Calculated properties

Q: What does HSE06+BSE give for CsCa2InCl6 (R3)?
A: The EB of the lowest-lying direct exciton is 0.820 eV, the lowest bright exciton energy is 4.165 eV and the refractive index at 589 nm including excitonic effects is 1.969.

Q: What does revTPSS give for TiVBr6 (P-31m) (remark: doubtful: it includes the strain energy of another functional's geometry)?
A: The formation energy from the elements is -1.21 eV per atom.

Task: estimate the PET-OMat-S (machine-learned potential) result for monoclinic W3CuAl2 (P2/m) (remark: without LO-TO splitting).
Answer: maximum zone-center phonon frequency (no LO-TO splitting) 339 cm⁻¹

Task: estimate the DFT-r2SCAN result for half-Heusler ZrPtPb.
Answer: average electron effective mass 0.80 m_0

Q: What does DFT-r2SCAN give for rhombohedral Al5P2AsSb2 (R3m)?
A: The orientationally averaged effective hole mass (harmonic average) is 0.296 m_0.

Q: What does HSE03 give for In5N2PAs2 (R3m)?
A: The calculated electronic band gap is 0.00 eV.

Task: estimate the vdW-DF-cx result for tetragonal Hg4ZnS5 (I-4m2) (uniaxial [100] strain of +0.5%).
Answer: strain energy Es 0.076 meV atom⁻¹ and uniaxial stress (tension positive) 0.202 GPa

Task: estimate the DFT-r2SCAN result for orthorhombic Y4AgAu3Te2 (Imm2).
Answer: N(E) within ~0.4 eV of EF 0.738 states/eV per atom, arithmetic mean of the Voigt and Reuss shear moduli 15.13 GPa, Hill Young's modulus EH 42.28 GPa, highest Γ-point phonon frequency of the simulation cell 209.2 cm⁻¹, ΔH_mix relative to Y2Ag2Te (P-6m2) and Y2Au2Te (P-6m2) -8.079 meV atom⁻¹ and isotropic Poisson ratio (VRH) 0.397